DFT results

VW₃CN₃ (Amm2) was studied in r2SCAN, where its formation energy per atom equals -0.51 eV/atom.